With r2SCAN, we obtain for yttrium titanium nitride (YTi$_{4}$N$_{6}$) (space group #63) an average volume per atom of 10.5 Å³/atom.